Calculated properties

[PET-OMAD-S (machine-learned potential)] NaLi2Y3S6 [C2/m]: transverse speed of sound in a polycrystal = 2.944 km/s, elastic Debye temperature = 354.9 K
[PET-OMAD-S (machine-learned potential)] TaHfC2 [P4/mmm, #123]: transverse speed of sound in a polycrystal = 3.482 km/s, elastic Debye temperature = 509.3 K
[PBEsol] Al3P2As [P3m1, #156]: transverse speed of sound in a polycrystal = 3.921 km/s, elastic Debye temperature = 469.2 K
[PBEsol] PtS [P42/mmc, #131], -2.25% uniaxial strain along [001]: transverse speed of sound in a polycrystal = 1.737 km/s, elastic Debye temperature = 222.5 K
[PBEsol] GaInN2 [P-4m2, #115], +2% biaxial strain in the (110) plane: transverse speed of sound in a polycrystal = 3.335 km/s, elastic Debye temperature = 464.8 K
[PET-OMAD-S (machine-learned potential)] Co4ScZrSi4 [Cmmm, #65]: transverse speed of sound in a polycrystal = 4.054 km/s, elastic Debye temperature = 567.7 K
[PBEsol] Cs4ClF3 [Pm-3m]: transverse speed of sound in a polycrystal = 1.469 km/s, elastic Debye temperature = 155.2 K
[PBEsol] ZnTe [F-43m], -1.5% biaxial strain in the (001) plane: transverse speed of sound in a polycrystal = 2.035 km/s, elastic Debye temperature = 224.4 K [measured: unstrained ZnTe (F-43m): Debye temperature = 219.3 K (calorimetric, extrapolated to 0 K)]
[PET-OMAD-S (machine-learned potential)] Nb3HfC4 [Pm-3m, #221]: transverse speed of sound in a polycrystal = 4.049 km/s, elastic Debye temperature = 597.0 K
[PBEsol] 2H-SiC [P63mc, #186], +2% biaxial strain in the (0001) plane: transverse speed of sound in a polycrystal = 7.557 km/s, elastic Debye temperature = 1121 K [measured: unstrained SiC (3C, F-43m): Debye temperature = 1200 K (quoted as acoustic-phonon Debye temperature, approximate); unstrained SiC (phase not stated): transverse speed of sound = 7.8 km/s (ceramic, armour-grade tile, density 3.154 g/cm3, ultrasonic)]
[PBEsol] SiSn [R-3m, #166]: transverse speed of sound in a polycrystal = 2.117 km/s, elastic Debye temperature = 236.5 K
[PBEsol] GeSi3 [P-4m2, #115], +3.6% biaxial strain in the (110) plane: transverse speed of sound in a polycrystal = 4.250 km/s, elastic Debye temperature = 502.4 K
[PBEsol] GaInZnSe4 [I-4, #82]: transverse speed of sound in a polycrystal = 2.008 km/s, elastic Debye temperature = 227.8 K
[PET-OMAD-S (machine-learned potential)] Ga2AsN [P-4m2, #115]: transverse speed of sound in a polycrystal = 3.270 km/s, elastic Debye temperature = 425.3 K
[PBE] LiK3Br4 [Pm-3m, #221]: transverse speed of sound in a polycrystal = 1.762 km/s, elastic Debye temperature = 179.1 K
[PBEsol] Ag2SiO3 [Cmcm, #63]: transverse speed of sound in a polycrystal = 2.005 km/s, elastic Debye temperature = 277.4 K